Simulation summary

Q: What does transition-state theory on optB88-vdW//r2SCAN+rVV10 give for the reaction Mo(CO)5* + H2 → Mo(CO)5(H2) (which leaves the surface) on amorphous Ta2O5 surface model with OH at 4.7 nm⁻² and a bound Mo(CO)5 species produced from Mo(CO)6 with loss of CO (1.27 nm² cell, gas at 10 Pa) (remark: not checked against measurements; one patch of a glass that a learned potential made; the slab has a lower form)?
A: The log₁₀ of the net reaction rate per surface site (s⁻¹) at 150 °C, side reactions ignored is -2.9, the log₁₀ of the net reaction rate per surface site (s⁻¹) at 250 °C, side reactions ignored is -1.3, the log₁₀ of the net reaction rate per surface site (s⁻¹) at 350 °C, side reactions ignored is -0.2 and the log₁₀ of the net reaction rate per surface site (s⁻¹) at 450 °C, side reactions ignored is 0.5.

Q: What does transition-state theory on r2SCAN+rVV10 give for the reaction APTES → Si(OEt)2(C3H8N)* + OEt* (APTES = (3-aminopropyl)triethoxysilane) on Ru(0001) (clean surface) (1.01 nm² cell, gas at 10 Pa) (remark: this method missed its lab check on sticking probabilities; crowded by its periodic images; the product can fall back, so it assumes a further step that takes 1 s)?
A: The log₁₀ of the net reaction rate per surface site (s⁻¹) at 150 °C, side reactions ignored is 4.2, the log₁₀ of the net reaction rate per surface site (s⁻¹) at 250 °C, side reactions ignored is 4.1, the log₁₀ of the net reaction rate per surface site (s⁻¹) at 350 °C, side reactions ignored is 3.9 and the log₁₀ of the net reaction rate per surface site (s⁻¹) at 450 °C, side reactions ignored is 3.5.

Q: What does transition-state theory on r2SCAN+rVV10 give for the reaction Cl* + aniline → NHPh* + HCl on α-cristobalite SiO2(101) with 4.9 Cl per nm² (1.63 nm² cell, gas at 10 Pa) (remark: this method missed its lab check on sticking probabilities)?
A: The log₁₀ of the net reaction rate per surface site (s⁻¹) at 150 °C, side reactions ignored is -10.0, the log₁₀ of the net reaction rate per surface site (s⁻¹) at 250 °C, side reactions ignored is -8.3, the log₁₀ of the net reaction rate per surface site (s⁻¹) at 350 °C, side reactions ignored is -7.2 and the log₁₀ of the net reaction rate per surface site (s⁻¹) at 450 °C, side reactions ignored is -6.3.

Task: estimate the transition-state theory on optB88-vdW//r2SCAN+rVV10 result for the reaction Mo(cht)(CO)3 → Mo(cht)(CO)2* + CO (Mo(cht)(CO)3 = tricarbonyl(cycloheptatriene)molybdenum) on NH2/NH-terminated amorphous Si3N4 (4.3 NH2/nm², 4.3 NH/nm²) (1.16 nm² cell, gas at 10 Pa) (remark: r2SCAN+rVV10 missed its lab check on sticking probabilities; its edge-sharing tetrahedra may be unusually reactive; one patch of a glass that a learned potential made; the slab has a lower form).
Answer: log₁₀ of the net reaction rate per surface site (s⁻¹) at 150 °C, side reactions ignored -8.1, log₁₀ of the net reaction rate per surface site (s⁻¹) at 250 °C, side reactions ignored -6.9, log₁₀ of the net reaction rate per surface site (s⁻¹) at 350 °C, side reactions ignored -6.0 and log₁₀ of the net reaction rate per surface site (s⁻¹) at 450 °C, side reactions ignored -5.4